DFT results

- Al(CH3CH(CH2)CH3)3 adsorbed on Al-terminated RuAl(100) precovered with 6.2 CO per nm², 1.61 nm² cell: rev-vdW-DF2 (remark: the layer rearranges into a higher form than its reference, and a lower one may exist; an adsorbed state may be short-lived) adsorbate net charge from Bader charge analysis -0.05 e, work-function difference between the surface with and without the adsorbate 0.06 eV, ω_max of the adsorbate (harmonic) 3025 cm⁻¹
- CoCp2 adsorbed on hydroxylated wurtzite ZnO(0001), with 5.6 bridging OH per nm², coverage 0.92 per nm², intact: r2SCAN+rVV10 (remark: the slab has an unscreened polarization field; at best metastable, as a reacted form is lower in r2SCAN+rVV10) Q_Bader(adsorbate), net -0.02 e, ΔE_vac on adsorption -0.05 eV, adsorbate magnetic moment, Hirshfeld spin analysis, magnitude 0.99 Bohr magnetons
- N2H4 adsorbate on the clean (110) face of rutile-structured SnO2, coverage 0.78 per nm², intact: r2SCAN+rVV10 Q_Bader(adsorbate), net 0.22 e, ΔE_vac on adsorption -1.16 eV
- adsorbed Rh(C2H4)2(acac) on rhodium (111) carrying 7.6 O adatoms/nm², 1.57 nm² cell, acac: acetylacetonate: rev-vdW-DF2 (remark: the layer has a lower arrangement that the search missed) adsorbate net charge from Bader charge analysis 0.58 e, work-function difference between the surface with and without the adsorbate -1.26 eV, ω_max of the adsorbate (harmonic) 3131 cm⁻¹
- MoF6 adsorbed on Mo(321) precovered with 5.4 CH3 per nm², 1.11 nm² cell: rev-vdW-DF2 (remark: it may split as it lands) adsorbate net charge from Bader charge analysis -1.99 e, work-function difference between the surface with and without the adsorbate 1.19 eV, ω_max of the adsorbate (harmonic) 636 cm⁻¹
- SiHCl3 adsorbed on Si-terminated tetragonal MoSi2(112) precovered with 8.1 CO per nm², 1.24 nm² cell: rev-vdW-DF2 (remark: the surface itself rearranges; the layer rearranges into a lower form than its reference; an adsorbed state may be short-lived; the layer has a lower arrangement that the search missed; may include a further rebuilding of the surface) adsorbate net charge from Bader charge analysis 0.03 e, work-function difference between the surface with and without the adsorbate -0.08 eV, ω_max of the adsorbate (harmonic) 2264 cm⁻¹
- CoCl on Co/Si-terminated CoSi(100) with 3.4 preadsorbed N(CH3)2 per nm², 1.17 nm² cell: rev-vdW-DF2 adsorbate net charge from Bader charge analysis -0.43 e, work-function difference between the surface with and without the adsorbate 0.27 eV, ω_max of the adsorbate (harmonic) 323 cm⁻¹
- Cl-precovered Ir(111) (7.8 Cl per nm²) with adsorbed CH3CH2O, 1.03 nm² cell: rev-vdW-DF2 (remark: the layer rearranges into a higher form than its reference, and a lower one may exist; the search may have missed a lower arrangement of the layer) adsorbate net charge from Bader charge analysis -0.26 e, work-function difference between the surface with and without the adsorbate -0.39 eV, ω_max of the adsorbate (harmonic) 3038 cm⁻¹
- Al(CH3)3 on the Al/Ir-terminated (110) surface of IrAl at an initial Cl coverage of 7.8 atoms nm⁻², 1.02 nm² cell: rev-vdW-DF2 (remark: the layer rearranges into a higher form than its reference, and a lower one may exist; it may split as it lands) adsorbate net charge from Bader charge analysis 0.53 e, work-function difference between the surface with and without the adsorbate -0.18 eV, ω_max of the adsorbate (harmonic) 3055 cm⁻¹
- SiH3/NiSi2(111) (Si termination, PF3 precoverage 1.7 nm⁻²), 1.15 nm² cell: rev-vdW-DF2 (remark: an adsorbed state may be short-lived) adsorbate net charge from Bader charge analysis 0.06 e, work-function difference between the surface with and without the adsorbate 0.07 eV, ω_max of the adsorbate (harmonic) 2130 cm⁻¹
- adsorbed AlH(CH3)2I on the Al/Cu-terminated (001) facet of the η2 phase of CuAl (lattice parameters a > c > b): rev-vdW-DF2 adsorbate net charge from Bader charge analysis -0.82 e, ΔΦ (after minus before adsorption) at one adsorbate per 1.23 nm² 0.12 eV, ω_max of the adsorbate (harmonic) 3009 cm⁻¹
- RhF3 on the Al/Rh-terminated (110) surface of RhAl at an initial Cl coverage of 3.0 atoms nm⁻², 1.01 nm² cell: rev-vdW-DF2 adsorbate net charge from Bader charge analysis -1.57 e, work-function difference between the surface with and without the adsorbate 0.24 eV, ω_max of the adsorbate (harmonic) 401 cm⁻¹
- SiF4 adsorption on the Ru/Si-terminated CsCl-type RuSi(110) surface bearing 3.1 Cl per nm², 0.97 nm² cell: rev-vdW-DF2 adsorbate net charge from Bader charge analysis -0.06 e, work-function difference between the surface with and without the adsorbate -0.02 eV, ω_max of the adsorbate (harmonic) 981 cm⁻¹
- CH4 adsorbed on GaN(10-10) carrying a single NH2 on every top-layer Ga and a single H on every top-layer N, coverage 1.01 per nm², intact: r2SCAN+rVV10 Q_Bader(adsorbate), net -0.01 e, ΔE_vac on adsorption -0.02 eV
- CH2 adsorbed on Si-terminated PtSi(011) (axes b < a < c) precovered with 3.8 CH3 per nm², 1.58 nm² cell: rev-vdW-DF2 adsorbate net charge from Bader charge analysis -0.82 e, work-function difference between the surface with and without the adsorbate -0.07 eV, ω_max of the adsorbate (harmonic) 3111 cm⁻¹
- SiCl2OH adsorbate on Si-terminated Mo3Si(110) bearing 11.8 O atoms nm⁻², 1.35 nm² cell: rev-vdW-DF2 (remark: the surface itself rearranges; the layer rearranges into a lower form than its reference) adsorbate net charge from Bader charge analysis -0.23 e, work-function difference between the surface with and without the adsorbate -0.36 eV, ω_max of the adsorbate (harmonic) 3711 cm⁻¹
- SiH3Cl adsorbate on Si-terminated TaSi2(10-12) bearing 9.2 Cl atoms nm⁻², 1.53 nm² cell: rev-vdW-DF2 (remark: the surface itself rearranges; the layer rearranges into a lower form than its reference; may include a further rebuilding of the surface; the layer is metastable) adsorbate net charge from Bader charge analysis 0.01 e, work-function difference between the surface with and without the adsorbate 0.02 eV, ω_max of the adsorbate (harmonic) 2196 cm⁻¹
- CH3CNCH adsorbed on CoSi2(110) exposing both Co and Si atoms: rev-vdW-DF2 adsorbate net charge from Bader charge analysis -1.52 e, ΔΦ (after minus before adsorption) at one adsorbate per 1.21 nm² -0.17 eV, ω_max of the adsorbate (harmonic) 3017 cm⁻¹
- acetic acid adsorbed on Ge(110), with one H on each top Ge atom, coverage 0.74 per nm², intact: r2SCAN+rVV10 Q_Bader(adsorbate), net -0.03 e, ΔE_vac on adsorption -0.15 eV
- NO adsorbate on a bare m-HfO2(001) slab, coverage 0.95 per nm², intact: r2SCAN+rVV10 (remark: the surface is metastable, as it has a lower form; a bond of the surface opens) Q_Bader(adsorbate), net -0.64 e, ΔE_vac on adsorption 0.28 eV, adsorbate magnetic moment, Hirshfeld spin analysis, magnitude 0.69 Bohr magnetons
- OH on the Ni-terminated (100) surface of δ-Ni2Si (axes b < a < c) bearing 13.4 Si atoms per nm², 1.05 nm² cell: rev-vdW-DF2 (remark: the surface itself rearranges) adsorbate net charge from Bader charge analysis -0.82 e, work-function difference between the surface with and without the adsorbate -0.06 eV, ω_max of the adsorbate (harmonic) 3611 cm⁻¹
- adsorbed CHC on the Al-terminated ZrAl3(110) slab in the D0₂₃ structure: rev-vdW-DF2 adsorbate net charge from Bader charge analysis -2.71 e, ΔΦ (after minus before adsorption) at one adsorbate per 1.47 nm² -0.11 eV, ω_max of the adsorbate (harmonic) 2959 cm⁻¹
- CO adsorbate on Si-terminated NbSi2(10-12) bearing 11.7 O atoms nm⁻², 1.53 nm² cell: rev-vdW-DF2 (remark: the surface itself rearranges; the layer rearranges into a higher form than its reference, and a lower one may exist; the layer has a lower arrangement that the search missed; may include a further rebuilding of the surface) adsorbate net charge from Bader charge analysis -0.41 e, work-function difference between the surface with and without the adsorbate 0.19 eV, ω_max of the adsorbate (harmonic) 1918 cm⁻¹
- WCl5 adsorbed on bare bixbyite In2O3(111), coverage 0.56 per nm², intact: r2SCAN+rVV10 (remark: the gap nearly closes, so it's sensitive to the cell and method; at best metastable, as a reacted form is lower in r2SCAN+rVV10) Q_Bader(adsorbate), net -0.29 e, ΔE_vac on adsorption 0.67 eV, adsorbate magnetic moment, Hirshfeld spin analysis, magnitude 0.99 Bohr magnetons
- GaEt3 adsorbed on bare hexagonal La2O3(0001), coverage 0.83 per nm², intact: r2SCAN+rVV10 Q_Bader(adsorbate), net -0.13 e, ΔE_vac on adsorption 0.29 eV
- CH3C(CH2)N adsorbed on Al/Cu-terminated θ-CuAl2(101): rev-vdW-DF2 adsorbate net charge from Bader charge analysis -1.65 e, ΔΦ (after minus before adsorption) at one adsorbate per 1.41 nm² -0.48 eV, ω_max of the adsorbate (harmonic) 3029 cm⁻¹
- WCl5 adsorbate on a clean TiSi2(001) substrate (C54 phase), coverage 0.64 per nm², intact: r2SCAN+rVV10 (remark: the thin slab distorts; the surface is metastable, as it has a lower form; at best metastable, as a reacted form is lower in r2SCAN+rVV10) Q_Bader(adsorbate), net -1.80 e, ΔΦ_ads 1.24 eV, adsorbate magnetic moment, Hirshfeld spin analysis, magnitude 0.90 Bohr magnetons
- C2H4 adsorbed on single-layer WSe2 without a substrate, coverage 0.66 per nm², intact: r2SCAN+rVV10 Q_Bader(adsorbate), net 0.00 e, ΔE_vac on adsorption -0.03 eV
- aniline adsorbed on fluorinated rutile GeO2(110), with 5.6 terminal F and 5.6 bridging F per nm², coverage 0.93 per nm², intact: r2SCAN+rVV10 (remark: the gap nearly closes, so it's sensitive to the cell and method) Q_Bader(adsorbate), net 0.59 e, ΔE_vac on adsorption -1.89 eV, adsorbate magnetic moment, Hirshfeld spin analysis, magnitude 0.56 Bohr magnetons
- CH3CHI on PF3-precovered Ru(0001) (2.9 PF3/nm²), 1.02 nm² cell: rev-vdW-DF2 (remark: an adsorbed state may be short-lived) adsorbate net charge from Bader charge analysis 0.22 e, work-function difference between the surface with and without the adsorbate -0.63 eV, ω_max of the adsorbate (harmonic) 3104 cm⁻¹
- CO adsorbed on Al/Ni-terminated NiAl(110) precovered with 12.8 Al per nm², 0.94 nm² cell: rev-vdW-DF2 (remark: the surface itself rearranges) adsorbate net charge from Bader charge analysis -2.90 e, work-function difference between the surface with and without the adsorbate 0.39 eV, ω_max of the adsorbate (harmonic) 942 cm⁻¹
- HNMe2 adsorbed on fluorinated MgO(111), with 13.1 bridging F per nm², coverage 1.09 per nm², intact: r2SCAN+rVV10 Q_Bader(adsorbate), net 0.03 e, ΔE_vac on adsorption -0.51 eV